Computed values

## Mn4Ni2PdRh (Cmmm), under 10 GPa pressure
DFT (PBEsol) results
magnetic moment: 0.77 Bohr magnetons per atom

## Co5Fe2 (Immm)
hybrid DFT (HSE06) results
magnetic moment: 2.15 Bohr magnetons per atom

## Co2Cu3Ni2 (Imm2), under 8 GPa pressure
optB88-vdW results
magnetic moment: 0.56 Bohr magnetons per atom

## As2CuTb (P4/nmm), -0.75% (001) biaxial strain
DFT (PBEsol) results
magnetic moment: 1.51 Bohr magnetons per atom